DFT results

## Mo3Te2Se4 in C2/c, temperature: 300
r2SCAN+rVV10 results
κ_ph ∥ c (300 K, BTE, r2SCAN): 2.02 W/m·K

## BaSiI in I-4, temperature: 300
r2SCAN meta-GGA results
κ_ph ∥ c (300 K, BTE, r2SCAN): 0.29 W/m·K